Simulation summary

We ran transition-state theory on rev-vdW-DF2//r2SCAN+rVV10 on the reaction Si2H6 → SiH2(SiH3)* + H* on amorphous HfO2 with 6.7×10¹⁴ OH/cm² (1.19 nm² cell, gas at 10 Pa) (remark: this method missed its lab check on sticking probabilities; a lower path may exist; one patch of a glass that a learned potential made; other bonds change too; the saddle may be that of another motion; with estimated vibrations) and found that its decadic logarithm of the rate coefficient in s⁻¹ for reaction out of the adsorbed state at 250 °C is 1.8.
When the reaction O-H* + AlHMe2 → O-AlHMe* + CH4 (AlHMe2 = hydridodimethylaluminium) at a full inhibitor layer of (dimethylamino)trimethylsilane (bound by SiMe3(NMe2) + H* → SiC3H9* + C2H7N; 0.7 per nm²) on methyl-terminated amorphous SiO2 with residual OH (2.8 Si-CH3 and 1.4 OH per nm²), a model of SiOCH (1.45 nm² cell, gas at 10 Pa) is calculated with transition-state theory on HSE06-D3(BJ)//r2SCAN+rVV10 (remark: not checked against measurements; one patch of a glass that a learned potential made; the slab may have a lower form; with estimated vibrations), the decadic logarithm of the rate coefficient in s⁻¹ for reaction out of the adsorbed state at 250 °C is -1.2.